First-principles data

When ordered Si₀.₅Ge₀.₅ (space group R3m) is calculated with HSE06, the total energy with respect to the P4322-ordered phase is 1.234 meV atom⁻¹.